With r2SCAN, we obtain for a (010) slab of triclinic Sr₁₂PbBi₅PtSc₅O₃₆ in P1, no. 1 a surface energy of 1.12 J m⁻². With r2SCAN, we obtain for the (118) surface of ZrGeSi in I41/amd a surface energy of 1.51 J m⁻². With r2SCAN+rVV10, we obtain for a (110) slab of tetragonal KAlTe₂ in I4̄2d, no. 122 a surface energy of 0.38 J m⁻². With r2SCAN, we obtain for a (111̄) slab of monoclinic BiAuO₂ in C2/c, no. 15 a surface energy of 0.35 J m⁻². Calculations on a (011̄8) slab of rhombohedral SiPCl in R3m, no. 160 with r2SCAN+rVV10 (remark: may be polar) yield a surface energy of 0.75 J m⁻². With r2SCAN, we obtain for a (101) slab of orthorhombic NbPtAl in Cmcm, no. 63 a surface energy of 2.18 J m⁻². With r2SCAN+U+rVV10, we obtain for a (001) slab of monoclinic NaNi₂AlO₆ in P2/m, no. 10 (NM calculation) a surface energy of 0.27 J m⁻². With r2SCAN, we obtain for a (100) slab of orthorhombic Mn₂₃B₂C₄ in Imm2, no. 44 a surface energy of 1.81 J m⁻².